Computed values

- bare InP(110) slab, recoil ejection of In from the surface, single recoil event of 6.812 eV, In knocked outward at 0° to the surface normal, starting 0.64 Å below the highest atom, 3 In-P bonds to the substrate, 1.47 nm² supercell at 0 K: r2SCAN molecular dynamics peak pull-back force F_max(In) 2.42 eV/Å, outward normal displacement of In at peak force 1.16 angstrom, angle between the flight direction and the surface normal as the In comes clear 10 degrees, in-plane kinetic energy of In on leaving the surface 0.03 eV, E_kin of the slab at the instant the ejected In clears the surface 0.64 eV, largest slab-atom displacement at the moment the ejected In comes clear 0.85 angstrom